Computed values

## monoclinic Sr<sub>2</sub>ZnO<sub>3</sub> (C2/c)
r2SCAN results
crystal density: 5.30 g cm⁻³
decomposition energy ΔE<sub>d</sub> (compound minus competing phases): 10 meV per atom
E<sub>coh</sub>: 4.79 eV per atom

## MgGaF5 (C2221)
r2SCAN results
crystal density: 4.09 g cm⁻³
decomposition energy ΔE<sub>d</sub> (compound minus competing phases): 17 meV per atom
E<sub>coh</sub>: 4.56 eV per atom

## hexagonal Ti<sub>4</sub>N<sub>3</sub>S (P6<sub>3</sub>/mmc), no spin
r2SCAN results
crystal density: 5.15 g cm⁻³
E<sub>coh</sub>: 6.33 eV per atom
electronic DOS g(E<sub>F</sub>): 0.385 per eV per atom

## C6H5N3 (Pna21)
r2SCAN results
crystal density: 1.32 g cm⁻³
decomposition energy ΔE<sub>d</sub> (compound minus competing phases): 175 meV per atom
E<sub>coh</sub>: 5.12 eV per atom